Computed values

Crystal & Symmetry & Method & Remark & Result \\
\hline
defect chalcopyrite ZnGa2Se4 & I-4 & r²SCAN & - & energy to give off solid Se 0.93 eV per Se atom; mass that the first step gives off as Se 15.2 % \\
Ag2CdSiSe3S & Cm & r²SCAN & the crystal is unstable & energy to give off solid Se 0.27 eV per Se atom \\